DFT (r2SCAN) predicts that Hf2Ni3As3 in Pnma has a total magnetic moment per atom of 0.00 μB/atom. r2SCAN+rVV10 predicts that NdBrF2 in P21/m (remark: 4f moments left out) has a total magnetic moment per atom of 0.00 μB/atom. DFT (PBEsol) gives SnP₃ in R-3m, No. 166 a total magnetic moment per atom of 0.00 μB/atom. DFT (r2SCAN) predicts that Ba₂Hg₃Tl₃ in P-6m2, No. 187 has a total magnetic moment per atom of 0.00 μB/atom. r2SCAN+rVV10 gives Zn5TeSe4 in I-4m2 a total magnetic moment per atom of 0.00 μB/atom. r2SCANh gives Cu₂BeGeS₄ in I-42m, No. 121 a total magnetic moment per atom of 0.00 μB/atom. DFT (r2SCAN) predicts that Lu2CBi in P63/mmc has a total magnetic moment per atom of 0.00 μB/atom. r2SCAN+rVV10 predicts that Y₃Ni₃Sb₄ in I-43d, No. 220 has a total magnetic moment per atom of 0.00 μB/atom.